a free-standing (-111) film of 6 cation layers cut from monoclinic (P21/c) ZrO2 (bare, doped with 2 Dy for Zr and 1 O vacancy per 44 Å² cell, dopants in the middle layers) was studied in r²SCAN+rVV10 (remark: not checked against measurements), where its ECN_av(Dy) equals 6.45, its average Dy bond length equals 2.271 Å, its mean QTAIM charge of Dy equals 2.11 e, its smallest dysprosium–dysprosium spacing equals 3.57 Å, its distance from the O vacancy to the nearest Dy atom equals 1.99 Å and its average bond vector change in regions remote from the dopants equals 0.07 Å.